Computed values

Within HSE06, La_{Zr} in ordered Hf0.5Zr0.5O2 (Pc, #7) (polar orthorhombic phase, Hf and Zr in alternate (001) planes, charge +2, spin 3/2, about C1 symmetry, nucleus: O with 2 Hf at 2.09 to 2.32 Å, 1 Zr at 2.26 Å and 1 O at 2.29 Å, 2.81 Å from the atom with the most spin) (remark: a lower, rearranged state exists; the ground state is unsure; the defect's images may have set the spin's place) is found to have a net p spin on the atom (in its PAW sphere) of 0.485 electrons.
A nearest-neighbor Ge_{Si}–H_{i} pair in alpha-quartz O2Si (charge 0, spin 1/2, about C1 symmetry, nucleus: O with 1 Si at 1.62 Å and 1 Ge at 1.76 Å, 1.76 Å from the atom with the most spin) was studied in HSE06 (remark: this charge is never the stable one), where its net p spin on the atom (in its PAW sphere) equals 0.099 electrons.
A nearest-neighbor N_{O}–N_{O} pair in GaInO4Zn (P2/m, #10) (Ga and Zn ordered in rows, charge +3, spin 1/2, on the O site with 2 Ga and 2 Zn at a mean 1.99 Å and the O site with 1 Ga and 3 In at a mean 2.15 Å, about Cs symmetry, nucleus: N with 1 N at 1.18 Å and 1 In at 2.35 Å, part of the defect and with the most spin) was studied in HSE06, where its net p spin on the atom (in its PAW sphere) equals 0.332 electrons.
N_{i} in wurtzite GaN (charge 0, spin 1/2, about Cs symmetry, nucleus: N with 1 N at 1.34 Å and 2 Ga at 1.89 Å, part of the defect, 1.34 Å from the atom with the most spin) was studied in HSE06, where its net p spin on the atom (in its PAW sphere) equals 0.137 electrons.
Within HSE06, a nearest-neighbor Si_{Hf}–N_{i} pair in monoclinic HfO2 (P21/c, #14) (charge 0, spin 1/2, about C1 symmetry, nucleus: O with 1 Si at 1.68 Å and 2 Hf at 2.14 to 2.20 Å, 2.68 Å from the atom with the most spin) (remark: this charge is never the stable one) is found to have a net p spin on the atom (in its PAW sphere) of 0.010 electrons.
N_{O} in c-In2O3 (charge 0, spin 1/2, about C1 symmetry, nucleus: O with 4 In at 2.15 to 2.25 Å, 2.89 Å from the atom with the most spin) was studied in HSE06, where its net p spin on the atom (in its PAW sphere) equals 0.030 electrons.
A nearest-neighbor C_{Al}–Vac_{Al} pair in α-Al2O3 (R-3c, #167) (charge 0, spin 1, about C1 symmetry, nucleus: O with 3 Al at 1.87 to 1.94 Å, 5.09 Å from the atom with the most spin) was studied in HSE06 (remark: the ground state is unsure), where its net p spin on the atom (in its PAW sphere) equals 0.643 electrons.
A nearest-neighbor C_{N}–Vac_{N} pair in β-N4Si3 (charge -1, spin 1/2, on the N site with 3 Si at a mean 1.73 Å and the N site with 3 Si at a mean 1.74 Å, about Cs symmetry, nucleus: N with 3 Si at 1.72 to 1.77 Å, 4.22 Å from the atom with the most spin, mean of 2 alike) was studied in HSE06, where its net p spin on the atom (in its PAW sphere) equals 0.014 electrons.
Within HSE06, a nearest-neighbor N_{O}–H_{i} pair in anatase (O2Ti) (charge +1, spin 1/2, about Cs symmetry, nucleus: O with 3 Ti at 1.92 to 2.05 Å, 2.55 Å from the atom with the most spin, mean of 2 alike) (remark: this charge is never the stable one) is found to have a net p spin on the atom (in its PAW sphere) of 0.045 electrons.
A nearest-neighbor F_{O}–Vac_{Si} pair in N2OSi2 (Cmc21, #36) (charge -1, spin 1, about C1 symmetry, nucleus: N with 2 Si at 1.69 to 1.71 Å, 3.04 Å from the atom with the most spin) was studied in HSE06, where its net p spin on the atom (in its PAW sphere) equals 0.500 electrons.
Within HSE06, a nearest-neighbor F_{O}–Vac_{Ge} pair in rutile GeO2 (P42/mnm, #136) (charge -2, spin 1/2, about Cs symmetry, nucleus: O with 3 Ge at 1.87 to 1.92 Å, 2.65 Å from the atom with the most spin, mean of 2 alike) is found to have a net p spin on the atom (in its PAW sphere) of 0.015 electrons.
Within HSE06, interstitial C in monoclinic ZrO2 (P21/c) (charge -1, spin 1/2, about C1 symmetry, nucleus: O with 4 Zr at 2.13 to 2.34 Å, 2.62 Å from the atom with the most spin) (remark: this charge is never the stable one) is found to have a net p spin on the atom (in its PAW sphere) of 0.012 electrons.